Computed values

- hexagonal Hf<sub>4</sub>ZnGaN<sub>2</sub> (P-6m2): DFT (PBEsol) density of states within about 0.2 eV of the Fermi level 0.305 states/eV per atom, shear modulus (Hill average) 102.5 GPa, Young's modulus (Hill average) 254.3 GPa, elastic constant C11 302.4 GPa, elastic constant C12 88.07 GPa, elastic constant C13 108.4 GPa
- orthorhombic Zr<sub>4</sub>RuCu (Cmmm), +0.5% biaxial strain in the (100) plane: DFT (PBEsol) density of states within about 0.2 eV of the Fermi level 0.638 states/eV per atom, energy relative to the unstrained cell 0.559 meV/atom, mean in-plane stress, positive in tension 0.963 GPa